Formula & Space group & System & Functional & ΔH_f [eV per atom] \\
\hline
Al24SnGe4TcO48 & #12 & - & r²SCAN & -2.94 \\
MgZn3O4 & #31 & - & r²SCAN+rVV10 & -1.98 \\
CsSiAsTe & #215 & - & r²SCAN & -0.54 \\
LiAlC & #129 & - & r²SCAN & -0.18 \\
Co6O7(OH)5 & #11 & - & r²SCAN+U & -1.15 \\
Ta4Re & #87 & - & r²SCAN & -0.24 \\
RbSr2Y2Ge2O8(AsO4) & #142 & - & HSE & -2.54 \\
Na4Al3Ge3O12(OH) sodalite & #161 & - & r²SCAN & -2.31 \\
LiSrAlF6 (LiSAF) & - & - & r²SCAN & -3.87 \\
HfTaNb4Ge6Sb5Te & P4mm & - & r²SCAN & -0.38 \\
Cs17LiPr18S36 & #156 & - & HSEsol & -2.02 \\
In3AlO6 & R-3 & - & r²SCAN & -2.20 \\
PbCu7W8O32 & #5 & - & r²SCAN+U & -1.74 \\
Rb2PdGeO4 & P42/m & - & r²SCAN & -1.46 \\
RbK2NaMg6Sn2O12 & #63 & - & r²SCAN+rVV10 & -2.42 \\
Ga2SeS & Pmn21 & - & r²SCAN+rVV10 & -0.64 \\
FrLiAl4Sb2Te4 & #119 & - & r²SCAN+D4 & -0.65 \\
Ba3Ru4Ga12 & P4/mmm & - & r²SCAN & -0.45 \\
Pb7BiTe8 & #225 & no spin & r²SCAN+rVV10 & -0.41 \\
Na2MgHfTe4 & #10 & - & r²SCAN & -1.07 \\
Na2AuB5O9 & #19 & - & r²SCAN & -2.26 \\
HfTaC & #62 & - & r²SCAN & -0.68 \\
Gd8OsTa7O32 & #5 & - & r²SCAN & -3.35 \\
Mn5Co3B32 & P2/m & - & r²SCAN & -0.15 \\